## ordered Hf₀.₅Zr₀.₅VSn (Cmcm, no. 63)
r²SCAN+D3(BJ)-ATM+SOC results
remark: doubtful: the cell and its end members may not have kept one structure
ΔH_mix relative to HfVSn (I4/mmm) and ZrVSn (I4/mmm): 0.561 meV atom⁻¹